DFT results

| formula | symmetry | system | method | remark | result |
|---|---|---|---|---|---|
| (100) SnCdNaKS$_4$ surface | I-4, No. 82 | film 13.9 angstroms in thickness | GGA-PBEsol | - | surface energy per unit area 0.29 J/m2 |
| Hf$_3$SSe$_2$Te$_3$ | - | 2D sheet | GGA-PBEsol | - | work function 4.81 eV |
| MgHg2STe2 | P1 | - | HISS | - | V/N 30.7 Å³ per atom |
| HfAuAl | P-6m2 | (11-20) surface, 11.0 Å film | GGA-PBEsol | - | surface energy per unit area 1.91 J/m2 |
| (110) In$_2$Sc$_3$Mg surface | P4/mmm, No. 123 | film 5.0 angstroms in thickness | SCAN+rVV10 | - | work function 4.13 eV |
| Sc5SnBi4 | I4/m | Pb substituting for Bi, 1 in 12 | r²SCAN | - | D(E) averaged from about 0.4 eV below to about 0.4 eV above E$_F$ 0.362 states/eV per atom |
| Cu$_3$Ca$_2$ | - | slab model of the (10-10) surface, ca. 11 Å thick, outermost calcium exchanged for strontium | GGA-PBEsol | - | average nearest-neighbour interatomic distance 2.579 angstrom; geometric thickness (center to center of the outermost atoms) 9.391 angstrom; distance from a substituted site to the nearest host atom in the film 2.964 angstrom |
| Hf3NbAl2 | P-3m1 | (10-10) surface, 8.3 Å film | HSE06 | - | D(E) averaged from about 0.2 eV below to about 0.2 eV above E$_F$ 0.684 states/eV per atom |
| Cu$_2$SrO$_3$ | Cmmm, No. 65 | - | r2SCAN+rVV10 | - | D(E) averaged from about 0.4 eV below to about 0.4 eV above E$_F$ 0.294 states/eV per atom |
| ZrNb2Mo2 | - | (001) film, about 9 Å thick (on the ordered crystal's own axes), with Ta for the outermost Mo | HSE06 | - | D(E) averaged from about 0.2 eV below to about 0.2 eV above E$_F$ 0.943 states/eV per atom |
| Al$_2$BP$_2$As | I-4m2, No. 119 | Ge substitutional on P, substitution level 1/18 | r²SCAN | - | lattice parameter a 3.654 angstrom; unit-cell parameter c 16.35 angstrom; average nearest-neighbor distance at the 4-coordinate dopant site 2.305 angstrom; atomic volume change ΔΩ/Ω$_0$ 0.408 % |
| (110) Ag$_4$Zr surface | I4/m, No. 87 | film 18.5 angstroms in thickness | GGA-PBEsol | - | surface energy per unit area 1.40 J/m2 |
| CV2 | P-3m1 | S substituting for C, 1 in 9 | HSE06 | - | D(E) averaged from about 0.4 eV below to about 0.4 eV above E$_F$ 0.390 states/eV per atom |
| (001) CdPdCa surface | Pnma, No. 62 | film 8.4 angstroms in thickness | GGA-PBEsol | - | work function 2.98 eV |
| KTaO3 | C2/m | neutral K vacancy, 30-atom cell, from the pure elements | HSE06 | - | formation enthalpy 4.25 eV |
| Cu$_3$NiMg$_2$ | R-3m, No. 166 | - | GGA-PBEsol | - | D(E) averaged from about 0.4 eV below to about 0.4 eV above E$_F$ 0.403 states/eV per atom |
| Ti$_4$HfC$_2$N$_3$ | I4mm, No. 107 | Zr substitutional on Hf, substitution level 1/5 | HSE06 | - | ΔE$_{sub}$ 0.09 eV |
| IrPd2Sn4 | R-3m | - | GGA-PBEsol | - | single-crystal elastic constant C33 191.9 GPa; single-crystal elastic constant C44 51.67 GPa; Poisson's ratio (Hill) 0.352; polycrystalline longitudinal sound velocity 4.081 km/s; isotropic aggregate V$_S$ 1.948 km/s; Debye temperature derived from elastic moduli 237.8 K |
| SnPb$_4$S$_4$Te | R3m, No. 160 | - | GGA-PBEsol | doubtful: the gap is so narrow that the bands may be crossed or inverted | calculated band gap 0.14 eV |
| rocksalt MgSe | - | - | r²SCAN | - | V/N 20.4 Å³ per atom |
| Au$_3$Ba$_2$ | R-3m, No. 166 | - | r2SCAN+SOC | - | formation energy per atom -0.77 eV per atom |
| (100) RuMo$_2$Te$_4$ surface | P-1, No. 2 | film 13.8 angstroms in thickness | LAK | doubtful: it includes the strain energy of another functional's geometry | surface energy per unit area 0.19 J/m2 |
| MnSc$_2$MgO$_6$ | R-3, No. 148 | - | SOGGA | - | calculated largest energy gap near the Fermi level 1.702 eV; calculated HOMO-LUMO energy gap ΔE$_{HL}$ 1.702 eV |
| (11-20) PtMg$_4$Si$_2$ surface | R-3m, No. 166 | film 4.4 angstroms in thickness | GGA-PBEsol | - | work function 3.66 eV |
| SnNiMn | P6$_3$/mmc, No. 194 | - | GGA-PBEsol | - | D(E) averaged from about 0.2 eV below to about 0.2 eV above E$_F$ 0.712 states/eV per atom; spin polarization near E$_F$ -31.61 %; Hill-averaged shear modulus G$_H$ 47.86 GPa; E$_{Hill}$ 128.0 GPa; single-crystal elastic constant C11 216.9 GPa; single-crystal elastic constant C12 142.1 GPa |
| SnInSe$_3$ | P-31m, No. 162 | - | HSE06+D3 | - | calculated minimum direct band gap 1.377 eV |
| GaTaO4 | Pna21 | (100) surface, 8.4 Å film | r²SCAN | - | average nearest-neighbour interatomic distance 1.885 angstrom; vertical distance between the film's topmost and bottommost nuclei 7.613 angstrom; shortest interatomic distance 1.829 angstrom |
| Pt$_2$W$_3$Cr$_3$ | R32, No. 155 | - | LDA | doubtful: it includes the strain energy of another functional's geometry | mixing energy relative to Cr$_3$Pt and W$_3$Pt in the Pm-3n structure 0.586 meV atom⁻¹ |
| AuLaS$_2$ | Pbcm, No. 57 | neutral Cu interstitial defect, 32-atom supercell | r²SCAN | - | largest displacement of a host atom 0.242 angstrom |
| V5Cu | Cmmm | (010) surface, 18.0 Å film | GGA-PBEsol | - | work function 4.89 eV |
| TcLiF$_6$ | Fm-3m, No. 225 | neutral Tc vacancy, 32-atom supercell | r²SCAN | - | largest displacement of a host atom 0.196 angstrom |
| VWGeSi3 | Amm2 | (010) surface, 4.5 Å film | GGA-PBEsol | - | average nearest-neighbour interatomic distance 2.485 angstrom; vertical distance between the film's topmost and bottommost nuclei 3.096 angstrom; shortest interatomic distance 2.429 angstrom |